Computed values

According to optB86b-vdW on r2SCAN geometries, Ni on Si's site in TaSi2 (P6222) (remark: not checked against measurements) has a solution energy (against bulk Ni and bulk Si) of 0.37 eV. At the DD-PBE0 level, interstitial O in amorphous InGaZnO4 (cooled at 3 K/ps) (at a site where it rests at charge 0 as a peroxide ion, with O bonded to In at 2.19 Å, In at 2.22 Å, Zn at 2.26 Å, and O bonded to Ga at 2.10 Å, Zn at 2.11 Å) (remark: a learned potential made the glass; not checked against measurements, and a related check on crystals missed; a single hole may be bound too weakly; one site in one model) shows an effective correlation energy U of -0.60 eV.